According to PET-MAD-S 1.6 (machine-learned potential), Zr$_2$HfN$_3$ (space group P-3m1, no. 164) has a lowest Γ-point phonon frequency excluding acoustic modes (imaginary reported as negative) of 74.18 cm⁻¹.

At the PBE+D3(BJ) level, LiBiOS (space group P4/nmm, no. 129) shows a lowest Γ-point phonon frequency excluding acoustic modes (imaginary reported as negative) of 67.38 cm⁻¹.

According to PBEsol, Al$_3$Ga$_2$N$_5$ (space group R3m, no. 160) has a lowest Γ-point phonon frequency excluding acoustic modes (imaginary reported as negative) of 93.84 cm⁻¹.

According to PBEsol, TiSiC$_2$ (space group R3m, no. 160) (-1.6% axial strain in the [0001] direction) has a lowest Γ-point phonon frequency excluding acoustic modes (imaginary reported as negative) of 167.2 cm⁻¹.

At the PBEsol level, a freestanding sheet of stannous sulfide (uniaxially strained by +1.6% along a shortest lattice vector) shows a lowest Γ-point phonon frequency excluding acoustic modes (imaginary reported as negative) of 15.11 cm⁻¹.

At the PET-OMat-S (machine-learned potential) level, Ni$_2$CoTiSi$_4$ (space group Pm, no. 6) shows a lowest Γ-point phonon frequency excluding acoustic modes (imaginary reported as negative) of 85.05 cm⁻¹.

According to SevenNet-0 (machine-learned potential), Y3Ir2Ga2Sb2 (space group C2/m) has a lowest Γ-point phonon frequency excluding acoustic modes (imaginary reported as negative) of 21.39 cm⁻¹.

At the MACE-MPA-0 (machine-learned potential) level, InSc$_2$N$_3$ (space group P4/mmm, no. 123) (+4.5% axial strain in the [001] direction) shows a lowest Γ-point phonon frequency excluding acoustic modes (imaginary reported as negative) of 83.40 cm⁻¹.